formula; space group; case; theory; remark; result
Mn3Ag2Cu; P3m1; -; PET-OMat-S (machine-learned potential); -; energy of formation 0.26 eV per atom
monoclinic cesium rubidium lithium bromide CsRbLi₄Br₆; C2/m, #12; -; rVV10; -; hole mass (harmonic mean over directions) 0.934 m_e
cubic indium bismuthide; F-43m, #216; -; r2SCAN; doubtful: it includes the strain energy of another functional's geometry; energy relative to the Immm structure -94.11 meV/atom
monoclinic indium gallium aluminum arsenide In₂GaAlAs₄; Pm, #6; +3% (100) biaxial strain; SevenNet-l3i5 (machine-learned potential); -; "energy relative to the unstrained cell 14.06 meV/atom; mean in-plane stress, positive in tension 2.699 GPa"
trigonal InAlPAs; P3m1, #156; +4.5% strain along [11-20], no Poisson relaxation; GFN1-xTB (tight binding); -; "energy relative to the unstrained cell 12.59 meV/atom; uniaxial stress, positive in tension 3.745 GPa"
ordered W₀.₂₅Mo₀.₇₅S₂; -; nanosheet, +1.5% uniaxial strain along the shortest lattice vector; PBE; -; electron affinity 4.31 eV
CdHgZn2S4; P1; P1 order with 58% unlike pairs; Stillinger-Weber (force field); -; "shear modulus (Hill average) 28.75 GPa; Young's modulus (Hill average) 76.49 GPa; highest zone-centre vibration of the computed cell 447.1 cm⁻¹; energy relative to the Cm order with 46% unlike pairs -6.174 meV/atom; Poisson's ratio (Hill average) 0.331; longitudinal speed of sound in a polycrystal 4.613 km/s"
monoclinic indium gallium aluminum antimonide In₂GaAlSb₄; Cm, #8; -; PBEsol; doubtful: it includes the strain energy of another functional's geometry; energy of formation -0.10 eV per atom